First-principles data

formula & symmetry & case & method & LDA equilibrium volume [A^3/atom] & E$_{f}$ (LDA) [eV per atom] & highest LDA on-site magnetic moment [μB] \\
\hline
Ti$_{9}$C$_{4}$ & P31m, no. 157 & compare: mixture & LDA & 12.81 & -0.594 & 0.00 \\